Calculated properties

| Compound | Case | Theory | Remark | Result |
|---|---|---|---|---|
| aqueous Si-N scission of Si(NH2)(OH)2-NH2 (SiN cluster model) by 2 HF | 3 further explicit waters, etchant at 1 mol/L, its parts already together, associative path | DLPNO-CCSD(T)/CBS//B3LYP-D4 plus ωB97M-V/SMD solvation | this method missed its lab check | Gibbs energy of the reactant complex relative to the separated reactants (25 °C) -8.9 kJ/mol; Gibbs energy of the first transition state relative to the separated reactants (Si-F forms, 25 °C) 7.6 kJ/mol; Gibbs energy of the first intermediate relative to the separated reactants (adduct, 25 °C) -47.8 kJ/mol; Gibbs energy of the second transition state relative to the separated reactants (2 H transfers, 25 °C) -33.9 kJ/mol; Gibbs energy of the second intermediate relative to the separated reactants (adduct, 25 °C) -85.1 kJ/mol; Gibbs energy of the third transition state relative to the separated reactants (Si-F forms, 25 °C) -46.2 kJ/mol |
| aqueous reaction of OH⁻ and N(CH3)4⁺ with Si(NH2)(OH)2-NHSiH3 (a model cluster for Si3N4) that breaks the Si–N bond | 3 further explicit waters, etchant at 1 mol/L, its parts already together, associative path | PBE0-D3(BJ)/SMD//B3LYP-D4 | this method missed its lab check | Gibbs energy of the reactant complex relative to the separated reactants (25 °C) -14.6 kJ/mol; Gibbs energy of the first transition state relative to the separated reactants (Si-O forms and H transfer, 25 °C) 42.3 kJ/mol; Gibbs energy of the first intermediate relative to the separated reactants (adduct, 25 °C) 17.8 kJ/mol; Gibbs energy of the second transition state relative to the separated reactants (2 H transfers, 25 °C) 25.3 kJ/mol; Gibbs energy of the second intermediate relative to the separated reactants (adduct, 25 °C) -8.0 kJ/mol; Gibbs energy of the third transition state relative to the separated reactants (Si-N breaks and 2 H transfers, 25 °C) 44.9 kJ/mol |